Computed values

Q: What does one-shot HSE06 on r²SCAN+rVV10 orbitals and geometries give for a freestanding (111)-oriented nonpolar Pbcn Hf0.5Zr0.5O2 thin film with a thickness of 5 cation layers (indexed with a = 4.9 Å, b = 5.7 Å, c = 5.2 Å, alternating Hf/Zr layers, coverage of 4 H2O per 48 Å² surface cell on each side) (remark: not checked against measurements; some molecules are loosely bound and turn easily; sensitive to the arrangement of H; the k-mesh can miss a band edge)?
A: The ionisation energy (face with the higher vacuum level) is 8.07 eV, the ionisation energy (face with the lower vacuum level) is 7.32 eV, the electron affinity (face with the higher vacuum level) is 1.75 eV, the electron affinity (face with the lower vacuum level) is 1.00 eV and the theoretical band gap (counting any surface states) is 6.3 eV.

Q: What does one-shot HSE06 on r²SCAN+rVV10 orbitals and geometries give for a slab model of the monoclinic ZrO2 (011) surface (P21/c, free-standing, 8 cation layers) (NH3 coverage of 3 per 38 Å² on each side) (remark: this method missed its lab check; sensitive to the arrangement of H; the k-mesh can miss a band edge)?
A: The ionisation energy (from the bulk band edge, mean of both faces) is 5.16 eV.

Task: estimate the r²SCAN+rVV10 result for a slab model of the monoclinic HfO2 (001) surface (P21/c, free-standing, 2 cation layers) (H2O coverage of 2 per 26 Å² on each side) (remark: the same calculation in HSE06 missed its lab check; sensitive to the arrangement of H; the k-mesh can miss a band edge).
Answer: ionisation energy (from the bulk band edge, mean of both faces) 6.30 eV